formula  symmetry  system  functional  remark  result
amorphous In-Ga oxide (In:Ga = 1:1)  -  O atom (bonded to 2 In and 1 Ga at 1.82 to 2.21 Å), defect-free, quenched sample 4  r2SCAN with semicore states  such values missed their lab check; a learned potential made the glass  C_Q(¹⁷O) 3.92 MHz
wet-etch step in which aqueous HF2⁻ cleaves the SiC or SiCO model cluster Si(OH)3-CH2CH2SiH3 at the Si-C bond  -  reactants plus 3 explicit H2O, etchant conc. 1 M, direct non-adduct route  LC-ωPBE-D3(BJ)/SMD//B3LYP-D4  this method missed its lab check; the change with temperature is unreliable  log10 k (Eyring, per bond, k in s⁻¹, 80 °C, 1 M etchant) -13.3
tetragonal pentamolybdenum trisilicide  I4/mcm, #140  native silicon interstitial (Si_{i})  GGA-PBEsol  the same calculation in r2SCAN missed its lab check on diffusion in compounds  activation energy for migration within the ab plane 1.34 eV; E_a for diffusion in the a–b plane, formation energy included, stoichiometric material at 300 °C 6.08 eV; migration energy along the c axis 0.21 eV; Q∥c (formation plus migration), stoichiometric crystal at 300 °C 4.95 eV
bare Ru(0001) as against amorphous Al2O3 with 7.2 × 10¹⁴ OH/cm²  -  initial uptake of isopropoxodimethylaluminium after the inhibitor aniline (100 Pa; a full layer wherever it stays), precursor partial pressure 10 Pa  transition-state theory on r2SCAN+rVV10 (no better than guessing on published processes)  this method missed its lab check on sticking probabilities; first steps on ideal surfaces, not a film's selectivity; one patch of a glass that a learned potential made; the slab has a lower form; this approach missed its lab check on selectivity; uptake on Ru(0001) may be too high  log10[uptake rate on Ru(0001) / uptake rate on Al2O3] at 150 °C 0.0